First-principles data

| formula | space group | case | method | remark | Hf-177 isotropic HFCC [MHz] | ¹⁷⁷Hf anisotropic hyperfine parameter b (A∥ = a + 2b) [MHz] |
|---|---|---|---|---|---|---|
| baddeleyite-type hafnium oxide | - | Sr_Hf-S_O pair, charge +1, spin 1/2, on the O site with 3 Hf at a mean 2.08 Å, about C1 symmetry, nucleus: Hf with 7 O at 2.09 to 2.25 Å and 1 S at 2.57 Å, 2.57 Å from the atom with the most spin | HSE06 | this charge is never the stable one; the isotropic part lacks core polarization | -6.34 | 0.41 |
| tetragonal hafnium silicate | I4_1/amd | V_Hf-P_Si pair, charge 0, spin 1/2, about C1 symmetry, nucleus: Hf with 8 O at 1.97 to 2.36 Å, 2.36 Å from the atom with the most spin | DD-PBE0 on HSE06 geometries | this charge is never the stable one; the isotropic part lacks core polarization | -11.9 | -0.51 |
| HZO | Pc | W_Hf-N_O pair, polar orthorhombic phase, Hf and Zr in alternate (001) planes, charge 0, spin 1/2, on the O site with 2 Hf and 1 Zr at a mean 2.11 Å, about C1 symmetry, nucleus: Hf with 7 O at 2.02 to 2.31 Å, 3.77 Å from the atom with the most spin | r²SCAN on HSE06 geometries | hardly checked against measurements for such a metal; the isotropic part lacks core polarization | 3.10 | 0.66 |
| wurtzite aluminum nitride | - | Sc_Al-Hf_Al pair, charge 0, spin 1/2, about C1 symmetry, nucleus: Hf with 4 N at 2.02 to 2.09 Å, part of the defect, 3.02 Å from the atom with the most spin | HSE06 | hardly checked against measurements for such a metal; the isotropic part lacks core polarization | 74.0 | 24.5 |